Computed values

- Co3 Fe1 Mo1 Pt3 in No. 115, superlattice with 1/1 periodicity: SevenNet-l3i5 (machine-learned potential) E_form -0.14 eV per atom
- Fe1 Ni1 Pt2 in No. 123: PBE E_form -0.21 eV per atom
- Cd2 S1 Se2 Sn2 Te1 in No. 25, superlattice with 4/4 periodicity: r2SCAN E_form -0.46 eV per atom
- NbSe2 (niobium diselenide), two-dimensional crystal: PBE (remark: doubtful: it includes the strain energy of another functional's geometry) E_form -0.86 eV per atom